Simulation summary

crystal & space group & functional & atomic volume [Å^3/atom] \\
\hline
intermetallic FeCoMnNi & Pmmm & PBEsol & 10.4 \\